Task: estimate the ωB97M-V/SMD//B3LYP-D4 result for the HCl + Ge(OH)₃(SGeH₃) reaction yielding GeCl(OH)₃ + SH(GeH₃) in water (solutes in molecular (undissociated) form, 1 M in pure water, implicit solvation only) (remark: checked against only a few measurements).
Answer: Gibbs energy of reaction at 25 °C -24.4 kJ/mol and electronic energy of reaction -14.5 kJ/mol

Task: estimate the ωB97M-V/C-PCM//B3LYP-D4 result for the H₂O + SiH₂(OH)(SiH₂OH) reaction yielding SiH₂(OH)₂ + SiH₃(OH) in water (solutes in molecular (undissociated) form, 1 M in pure water, implicit solvation only) (remark: checked against only a few measurements).
Answer: Gibbs energy of reaction at 25 °C -132.5 kJ/mol

Q: What does LC-ωPBE-D3(BJ)/SMD//B3LYP-D4 give for the aqueous reaction HF + Si(NH2)3(NHSiH3) → NH3 + SiF(NH2)2(NHSiH3) (undissociated molecules at 1 mol/L in pure water, no explicit solvent) (remark: checked against only a few measurements; the continuum hydrates HF too weakly)?
A: The Gibbs energy of reaction at 25 °C is -90.7 kJ/mol.

Task: estimate the DLPNO-CCSD(T)/CBS//B3LYP-D4 plus ωB97M-V/SMD solvation result for the formation of SiF(OH)₂(NH₂) and SiH₃(NHSiH₃) from HF and Si(OH)₂(NH₂)(N(SiH₃)₂) in an aqueous medium (solutes in molecular (undissociated) form, 1 M in pure water, implicit solvation only) (remark: checked against only a few measurements; the continuum hydrates HF too weakly).
Answer: Gibbs energy of reaction at 25 °C -78.2 kJ/mol

Q: What does ωB97M-V/SMD//B3LYP-D4 give for the H₂O₂ + GeH(OH)₂(GeH₃) reaction yielding H₂O + GeH(OH)₂(OGeH₃) in water (solutes in molecular (undissociated) form, 1 M in pure water, implicit solvation only) (remark: checked against only a few measurements)?
A: The Gibbs energy of reaction at 25 °C is -373.8 kJ/mol and the electronic energy of reaction is -387.8 kJ/mol.

Task: estimate the LC-ωPBE-D3(BJ)/SMD//B3LYP-D4 result for the aqueous reaction HCl + GaCl2(NH2)(H2O) → NH3 + GaCl3(H2O) (undissociated molecules at 1 mol/L in pure water, no explicit solvent) (remark: checked against only a few measurements).
Answer: Gibbs energy of reaction at 25 °C -1.8 kJ/mol

Task: estimate the LC-ωPBE-D3(BJ)/SMD//B3LYP-D4 result for the SiF₃(CH₃) + S(O)₂(OH)(OOH) reaction yielding SiF₃(OCH₃) + H₂SO₄ in water (solutes in molecular (undissociated) form, 1 M in pure water, implicit solvation only) (remark: checked against only a few measurements).
Answer: Gibbs energy of reaction at 25 °C -330.8 kJ/mol

Task: estimate the ωB97M-V/SMD//B3LYP-D4 result for the aqueous reaction Si(OH)3(NHCH3) + H2O → CH3(NH2) + Si(OH)4 (undissociated molecules at 1 mol/L in pure water, no explicit solvent) (remark: checked against only a few measurements).
Answer: Gibbs energy of reaction at 25 °C -51.2 kJ/mol and electronic energy of reaction -41.5 kJ/mol

Q: What does PBE0-D3(BJ)/SMD//B3LYP-D4 give for the aqueous reaction HF + Ti(OH)3(NH2) → NH3 + TiF(OH)3 (undissociated molecules at 1 mol/L in pure water, no explicit solvent) (remark: checked against only a few measurements; the continuum hydrates HF too weakly)?
A: The Gibbs energy of reaction at 25 °C is -61.6 kJ/mol.

Task: estimate the ωB97M-V/SMD//B3LYP-D4 result for the aqueous reaction H2O2 + SiHF2(OH) → H2O + SiF2(OH)2 (undissociated molecules at 1 mol/L in pure water, no explicit solvent) (remark: checked against only a few measurements).
Answer: Gibbs energy of reaction at 25 °C -443.5 kJ/mol and electronic energy of reaction -459.8 kJ/mol

Task: estimate the LC-ωPBE-D3(BJ)/SMD//B3LYP-D4 result for the SiF₃(SnH₃) + H₂O₂ reaction yielding SiF₃(OSnH₃) + H₂O in water (solutes in molecular (undissociated) form, 1 M in pure water, implicit solvation only) (remark: checked against only a few measurements).
Answer: Gibbs energy of reaction at 25 °C -468.6 kJ/mol

Task: estimate the PBE0-D3(BJ)/SMD//B3LYP-D4 result for the aqueous reaction CH3C(O)OOH + H14Si9 (SMILES [SiH2]1[SiH]2[SiH2][SiH]3[SiH2][SiH]1[SiH2][SiH]3[SiH2]2) → CH3COOH + H14OSi9 (SMILES O[Si]12[SiH2][SiH]3[SiH2][SiH]([SiH2][SiH]1[SiH2]3)[SiH2]2) (solutes in molecular (undissociated) form, 1 M in pure water, implicit solvation only) (remark: checked against only a few measurements).
Answer: Gibbs energy of reaction at 25 °C -390.0 kJ/mol